TiSiGe (space group Fdd2, #43), (010) facet, d_slab = 8.6 Å
functional: LDA
remark: doubtful: it includes the strain energy of another functional's geometry
surface energy: 2.08 J/m2

SrZrPt₂ (space group P4/mmm, #123), (110) facet, d_slab = 12.0 Å
functional: PBEsol
surface energy: 1.00 J/m2

MgTiIrPt (space group I-4m2, #119), (100) facet, d_slab = 10.3 Å
functional: WC
remark: doubtful: it includes the strain energy of another functional's geometry
surface energy: 2.11 J/m2

MgGa₃ (space group Pm-3m, #221), (111) facet, d_slab = 11.9 Å
functional: HSE06
remark: doubtful: it includes the strain energy of another functional's geometry
surface energy: 0.50 J/m2

LaNi₄In₆ (space group I-42m, #121), (001) facet, d_slab = 4.7 Å
functional: PET-OMat-S (machine-learned potential)
surface energy: 0.99 J/m2

La2AgSi (space group P21/m), (010) surface, 8.8 Å film
functional: PET-MAD-S 1.6 (machine-learned potential)
surface energy: 0.99 J/m2

LaYNi₄Sn₂ (space group P-6m2, #187), (11-20) facet, d_slab = 10.9 Å
functional: PET-OMat-S (machine-learned potential)
surface energy: 1.19 J/m2

Ti3Ru (space group P4/mmm), (110) surface, 8.6 Å film
functional: r²SCAN+SOC
surface energy: 2.03 J/m2

ZrNiGe (space group Pnma, #62), (010) facet, d_slab = 5.8 Å
functional: PET-OMat-S (machine-learned potential)
surface energy: 1.92 J/m2

RuRh₃ (space group I4/mmm, #139), (100) facet, d_slab = 3.8 Å
functional: HSE06
remark: doubtful: it includes the strain energy of another functional's geometry
surface energy: 2.69 J/m2

Be₆NiZn (space group R-3m, #166), (11-20) facet, d_slab = 3.7 Å
functional: r²SCAN+rVV10
surface energy: 1.91 J/m2

NbRuRhAl (space group P4mm), (110) surface, 4.2 Å film
functional: r2SCAN
surface energy: 2.15 J/m2

Sc4Pt2AuAg (space group R-3m), (11-20) surface, 4.7 Å film
functional: HSE06
remark: doubtful: it includes the strain energy of another functional's geometry
surface energy: 1.16 J/m2

Sc₂AsTe (space group R-3m, #166), (11-20) facet, d_slab = 13.8 Å
functional: PET-OMat-S (machine-learned potential)
surface energy: 0.98 J/m2

Y2ZrRh3 (space group P-3m1), (10-10) surface, 4.1 Å film
functional: r2SCAN
surface energy: 1.53 J/m2

VNi₅ (space group C2/m, #12), (110) facet, d_slab = 12.5 Å
functional: MEAM (force field)
surface energy: 2.19 J/m2

SrTaF₇ (space group P2₁/m, #11), (010) facet, d_slab = 10.8 Å
functional: HSE06
surface energy: 0.23 J/m2

Hf3ZrIn3 (space group P63/m), (0001) surface, 12.5 Å film
functional: HISS
remark: doubtful: it includes the strain energy of another functional's geometry
surface energy: 1.39 J/m2

Fe₂Pt₂PdNi (space group Cm, #8), (010) facet, d_slab = 7.6 Å
functional: HSE12
remark: doubtful: it includes the strain energy of another functional's geometry
surface energy: 1.81 J/m2

ZrTiSi₄ (space group Pmma, #51), (100) facet, d_slab = 7.2 Å
functional: PET-OMat-S (machine-learned potential)
surface energy: 1.56 J/m2

HgZn₃S₃Te (space group P3m1, #156), (11-20) facet, d_slab = 10.0 Å
functional: LDA
remark: doubtful: it includes the strain energy of another functional's geometry
surface energy: 0.30 J/m2

Pd4BiAs3 (space group Imm2), (010) surface, 6.0 Å film
functional: r²SCAN+SOC
remark: doubtful: it includes the strain energy of another functional's geometry
surface energy: 1.13 J/m2

PtAl₄Ge (space group P4/mmm, #123), (101) facet, d_slab = 6.9 Å
functional: PET-MAD-S 1.6 (machine-learned potential)
surface energy: 1.04 J/m2

BaPtTeO6 (space group P312), (11-20) surface, 10.5 Å film
functional: r²SCAN+rVV10
remark: doubtful: the cells may differ in a second way, such as a distortion that only some of them made, so their differences needn't come from the stated change
surface energy: 1.56 J/m2